Simulation summary

| crystal | symmetry | theory | excess of the least direct gap over the band gap by HSE06 with spin-orbit coupling [eV] | narrowing of HSE06's band gap by spin-orbit coupling [eV] |
|---|---|---|---|---|
| monoclinic Hg2Se3TeZn2 | C2 | HSE06 with spin-orbit coupling | 0.00 | 0.15 |
| perovskite calcium stannate | - | HSE06 with spin-orbit coupling | 0.10 | 0.00 |